- MgCdS₂ in No. 160: r2SCAN+rVV10 volume 24 Å³/atom
- InB₄P₄Sb in No. 82: DFT-PBEsol hole mass (harmonic mean over directions) 0.451 m_e, shear modulus (Hill average) 96.89 GPa, Young's modulus (Hill average) 231.7 GPa, elastic constant C11 235.9 GPa, elastic constant C12 59.01 GPa
- Mg₅Li in No. 189: DFT-PBEsol resistivity at 300 K 6 μΩ cm
- RbLiGeF6 in P312, +1.2% shear strain between [0001] and [1-100]: r2SCAN+D3(BJ) mean electronic relative permittivity 1.866, long-wavelength refractive index (mean over directions) 1.366
- Gd₃GaO in No. 221, ε_[001] = -2.4%, uniaxial: DFT-PBEsol (remark: not the ground state) volume 20 Å³/atom
- TbRu₂B₂ in No. 139, ε_[110] = -1%, uniaxial: DFT-PBEsol volume 14 Å³/atom
- TiSiC2 in P63mc, -4.5% biaxial strain in the (10-10) plane, other dimensions held: MACE-MPA-0 (machine-learned potential) energy relative to the unstrained cell 57.95 meV/atom, mean in-plane stress, positive in tension -20.61 GPa
- Zn₂PbO₄ in No. 65, lattice parameters set to Zn₂SnO₄ values: DFT-HSE06 mean distance to the nearest neighbour 1.943 Å, mean distance from the Pb site to its 6 nearest neighbours 2.140 Å